In experiments on FePd (P4/mmm), the ordered moment is 2.9 μB (for Fe, neutron diffraction).
Task: estimate the PBEsol result for iron palladium (R-3m).
Answer: DOS near E_F (about ±0.2 eV) 0.932 states/eV per atom, Fermi velocity averaged over the Fermi surface 3.657 10⁵ m/s, spin polarisation near the Fermi level -69.77 % and largest atomic spin magnetic moment 2.926 μB

Task: estimate the PBE result for the Ag3Sb(100) surface (Pmmn) (thickness t = 9.6 Å).
Answer: DOS near E_F (about ±0.2 eV) 0.211 states/eV per atom

Task: estimate the vdW-DF-C09 result for the L11 PtCu(10-10) surface (thickness t = 3.9 Å).
Answer: DOS near E_F (about ±0.2 eV) 0.828 states/eV per atom

Task: estimate the PBE+D4 result for the In2B(001) surface (Pnnm) (thickness t = 7.6 Å).
Answer: DOS near E_F (about ±0.2 eV) 0.283 states/eV per atom

Task: estimate the PW91 result for zinc-blende Sn0.5Ge0.5 (remark: doubtful).
Answer: DOS near E_F (about ±0.2 eV) 0.058 states/eV per atom

Task: estimate the RPBE result for a film with its surfaces parallel to the (111) planes of gold (thickness ≈ 7 Å).
Answer: DOS near E_F (about ±0.2 eV) 0.327 states/eV per atom

Task: estimate the PBEsol result for the LaTh3Zn2(110) surface (Fmm2) (thickness t = 7.3 Å).
Answer: DOS near E_F (about ±0.2 eV) 1.298 states/eV per atom

Task: estimate the LDA result for the (010) surface of orthorhombic NiGe (Pnma) (5.2 Å film).
Answer: DOS near E_F (about ±0.2 eV) 0.511 states/eV per atom

Q: What does r²SCAN give for the HfTiVN3(010) surface (Imm2) (thickness t = 6.5 Å)?
A: The DOS near E_F (about ±0.2 eV) is 0.452 states/eV per atom and the spin polarisation near the Fermi level is 30.71 %.

Task: estimate the PBEsol result for a film with its surfaces parallel to the (111) planes of titanium hydride (thickness of about 10 Å, with substitution of the outermost H by F).
Answer: DOS near E_F (about ±0.2 eV) 0.695 states/eV per atom

Task: estimate the PBE result for a film with its surfaces parallel to the (10-10) planes of Ta2WN3 (around 9 Å in thickness, indices relative to the ordered structure's axes).
Answer: DOS near E_F (about ±0.2 eV) 0.448 states/eV per atom

Q: What does LDA (VWN) give for the PtCu2(11-20) surface (P-3m1) (thickness t = 6.7 Å)?
A: The DOS near E_F (about ±0.2 eV) is 0.632 states/eV per atom.